We ran HSE06 hybrid DFT on Sr₄ZnAu in P4/mmm and found that its formation energy per atom is -0.20 eV atom⁻¹.
We ran HSE06 hybrid DFT on Fr₂NaGaF₆ in Fm3̄m and found that its formation energy per atom is -2.86 eV atom⁻¹.
We ran DFT-LDA on KIrSe₂ in R3m (remark: doubtful: it includes the strain energy of another functional's geometry) and found that its formation energy per atom is -0.63 eV atom⁻¹.
When CdTlF₆ in P1̄ is calculated with r²SCAN+D3(BJ), the formation energy per atom is -1.82 eV atom⁻¹.
When LiFeF₄ in Cmmm is calculated with WC (remark: doubtful: it includes the strain energy of another functional's geometry), the formation energy per atom is -2.36 eV atom⁻¹.
When Ga₂PAs in Cm is calculated with GGA-PBEsol, the formation energy per atom is -0.35 eV atom⁻¹.
We ran LAK on Ti₄CuC₂Sb in P6̄m2 (remark: doubtful: it includes the strain energy of another functional's geometry) and found that its formation energy per atom is -0.52 eV atom⁻¹.
When TiMo₅Al₂C₄ in P3m1 is calculated with r²SCAN+rVV10, the formation energy per atom is -0.22 eV atom⁻¹.
When Rb₅H₄Cl in Immm is calculated with HSE06 hybrid DFT, the formation energy per atom is -0.55 eV atom⁻¹.
We ran RPA@r²SCAN on BaPtSn in P6̄m2 (remark: doubtful: it includes the strain energy of another functional's geometry) and found that its formation energy per atom is -0.78 eV atom⁻¹.
When AlGe in Cm is calculated with optPBE-vdW (remark: doubtful: it includes the strain energy of another functional's geometry), the formation energy per atom is 0.04 eV atom⁻¹.
When Ba₂GaSi₃ in Pmm2 is calculated with mBEEF, the formation energy per atom is -0.40 eV atom⁻¹.
When HgZn₅Te₆ in P3m1 is calculated with r2SCAN meta-GGA, the formation energy per atom is -0.49 eV atom⁻¹.
We ran HSE06 hybrid DFT on Pb2CdSn3Se6 in C2/m and found that its formation energy per atom is -0.49 eV atom⁻¹.
When GaInF4 in C2/c is calculated with r2SCAN meta-GGA, the formation energy per atom is -2.56 eV atom⁻¹.
When NbV3CN3 in P3m1 is calculated with PET-OMat-S (machine-learned potential), the formation energy per atom is -0.92 eV atom⁻¹.
When Sn₃S₅Se in P31m is calculated with DFT-LDA (remark: doubtful: it includes the strain energy of another functional's geometry), the formation energy per atom is -0.47 eV atom⁻¹.
We ran r²SCAN-L on Rh₄NiAu in P4/mmm and found that its formation energy per atom is 0.10 eV atom⁻¹.
When Cd₄S₃Se in I4/mmm is calculated with r2SCAN meta-GGA, the formation energy per atom is -0.72 eV atom⁻¹.
We ran mBEEF on KScCdF₆ in P312 and found that its formation energy per atom is -3.37 eV atom⁻¹.
When YClBr2 in C2/m is calculated with mBEEF (remark: doubtful: it includes the strain energy of another functional's geometry), the formation energy per atom is -2.38 eV atom⁻¹.
When Ti₃Ru₄Al in Pmmm is calculated with GGA-PBEsol, the formation energy per atom is -0.76 eV atom⁻¹.
We ran PET-OMat-S (machine-learned potential) on Cs₂CaCl₄ in I4/mmm and found that its formation energy per atom is -2.37 eV atom⁻¹.
We ran SevenNet-l3i5 (machine-learned potential) on Pb₃CdTeS₃ in Pmmm and found that its formation energy per atom is -0.43 eV atom⁻¹.
When Zr₂NiSi in P2₁/m is calculated with MACE-MPA-0 (machine-learned potential), the formation energy per atom is -0.71 eV atom⁻¹.
We ran r²SCAN+SOC on CaSr₄ in R3̄m and found that its formation energy per atom is 0.02 eV atom⁻¹.
We ran GGA-PBEsol on Hf₄CN₃ in Amm2 and found that its formation energy per atom is -1.18 eV atom⁻¹.
We ran PET-MAD-S 1.6 (machine-learned potential) on Cu₂InAlS₃Se in P1 and found that its formation energy per atom is -0.78 eV atom⁻¹.
In experiments on AlPO4 (hexagonal, P3121), the formation enthalpy is -1734 kJ/mol (298.15 K). When AlPO₄ in Cmmm is calculated with r2SCAN meta-GGA, the formation energy per atom is -2.60 eV atom⁻¹.
When Pd₂CuAl₃ in P4/mmm is calculated with SOGGA, the formation energy per atom is -0.68 eV atom⁻¹.
We ran LAK on Lu₂S in P4/nmm and found that its formation energy per atom is -1.35 eV atom⁻¹.
We ran mBEEF on Mn₂RhB₂ in Cmmm and found that its formation energy per atom is -0.38 eV atom⁻¹.